Crystal, Symmetry, Theory, Heat of formation [eV/atom]
CrMoN2, Pmm2, MACE-MPA-0 (machine-learned potential), -0.39